* Co$_3$MnHf$_4$ (Im-3m): r2SCAN+rVV10 heat of formation -0.31 eV per atom
* In$_4$Fe$_3$MnO$_{12}$ (P-6m2): r2SCAN+U shear modulus 73 GPa, elastic modulus (E) 193 GPa
* Ti$_5$B$_8$C (R-3m): r²SCAN incompressibility 259 GPa
* KCN (R3m): DD-RSH-CAM calculated lowest direct band-to-band transition energy minus band gap in DD-RSH-CAM 0.39 eV